DFT results

Crystal	Space group	System	Method	Remark	Result
KSbP2	Fd-3m	-	GGA-PBEsol	-	density of states within about 0.2 eV of the Fermi level 0.868 states/eV per atom
CuPt-ordered In0.5Ga0.5P	R3m	-0.75% biaxial strain in the (0001) plane	GGA-PBE	-	lowest optical phonon at the zone centre (negative if imaginary) 64.11 cm⁻¹
ordered WGe0.5Si1.5	Amm2	-2.25% biaxial strain in the (001) plane	DFT-LDA	-	density of states within about 0.2 eV of the Fermi level 0.143 states/eV per atom
V2SeO4F2	Imma	-	PBE+U	-	calculated gap between filled and empty bands at the mesh's k-points, which can be wider than the band gap (0 if under 0.1 eV) 1.91 eV
Ti2S3Se	P3m1	on the lattice of Sn2S3Se	rev-vdW-DF2	doubtful: the gap is so narrow that the bands may be crossed or inverted	calculated band gap 0.12 eV
In2GaP3	P3m1	-	PET-MAD-S 1.6 (machine-learned potential)	-	formation energy -0.39 eV/atom
Ta2O5	Cmmm	+1% uniaxial strain along [010]	GGA-PBE	-	longest distance from Ta to its first shell of neighbours 2.250 Å; mean transverse strain -0.281 %
Mg2GaAl3O8	Cm	-0.75% uniaxial strain along [010]	GGA-PBEsol	-	volume 10.0 Å³/atom
ordered InSe0.75S0.25	P3m1	P3m1 order with 0% unlike pairs	PBE+D3(BJ)	-	hole mass (harmonic mean over directions) 0.139 m_e; energy relative to the P3m1 order with 17% unlike pairs -0.285 meV/atom
ordered Mo0.75W0.25S2	P-6m2	-	PBE+D3(BJ)	-	formation energy -1.01 eV/atom
ordered In0.4Al0.6P	Imm2	-	GFN1-xTB (tight binding)	-	volume 23.3 Å³/atom
Hf3Nb3C4	P3m1	-	r²SCAN	-	formation energy -0.65 eV/atom
In3GaSbAs3	Pmm2	-1% biaxial strain in the (001) plane	DFT-LDA	-	calculated band gap 0.00 eV
SnHfSSe3	Pm	-	rev-vdW-DF2	doubtful	density of states within about 0.2 eV of the Fermi level 0.168 states/eV per atom
InGa3As2Sb2	Cmm2	-1% biaxial strain in the (001) plane	SevenNet-0 (machine-learned potential)	without LO-TO splitting	highest zone-center phonon 198 cm-1
WReS4	P-6m2	-	rev-vdW-DF2	-	density of states within about 0.2 eV of the Fermi level 0.576 states/eV per atom; spin polarisation near the Fermi level 11.91 %; largest spin moment on one atom 0.310 μB
Cs2TeSe2	Cmc2_1	-	DFT-LDA	-	electron effective mass 0.54 m_e
Ti2Sn2S7Se	P3m1	-	rev-vdW-DF2	-	formation energy -0.92 eV/atom
SnZn4O5	R3m	-	MACE-MPA-0 (machine-learned potential)	without LO-TO splitting	highest zone-center phonon 560 cm-1
NaBe2BO3F2	R32	-	GGA-PBE	-	lowest optical phonon at the zone centre (negative if imaginary) -61.40 cm⁻¹; mean electronic relative permittivity 2.172; long-wavelength refractive index (mean over directions) 1.474; birefringence (extraordinary less ordinary index) -0.099
BaMnSb2	I4/mmm	+3% biaxial strain in the (001) plane, other dimensions held	DFT-LDA	-	magnetic moment 0.00 μB/atom
ordered Ta0.25Nb0.75N	P-6m2	+0.5% biaxial strain in the (10-10) plane	DFT-LDA	-	density of states within about 0.2 eV of the Fermi level 0.194 states/eV per atom; energy relative to the unstrained cell 1.145 meV/atom; mean in-plane stress, positive in tension 3.571 GPa
Cs2Na2OBr2	I4/mmm	-	DFT-LDA	doubtful	hole mass (harmonic mean over directions) 0.982 m_e
Co3Ni2Si10	C2/m	+2% uniaxial strain along [010]	GGA-PBE	-	density of states within about 0.4 eV of the Fermi level 0.228 states/eV per atom; energy relative to the unstrained cell 3.232 meV/atom; uniaxial stress, positive in tension 4.080 GPa